Computed values

formula & symmetry & case & method & remark & volume change [%] \\
\hline
Cd3Mg2SeTe4 & I-4m2 & at 1 GPa & r²SCAN & - & -2.294 \\
tetrafluorosilane & I-43m & at 6 GPa & HSE06+D3 & doubtful: two programs disagree under rVV10 & -24.75 \\
V3S2 & I4/mmm & at 3 GPa & r²SCAN+D3(BJ) & - & -4.033 \\
V8Pd & I4/mmm & at 3 GPa & r²SCAN & - & -1.454 \\
CdI2-type hafnium disulphide & - & at 2 GPa & r²SCAN+D3(BJ) & - & -4.933 \\
Ti3Fe2Zn & P4/mmm & at 7.5 GPa & r²SCAN & - & -3.938 \\
TaRuCo & P6_3/mmc & at 9 GPa & r²SCAN & - & -2.980 \\
YScIn2N4 & I4/mmm & at 16 GPa & HSE & - & -7.028 \\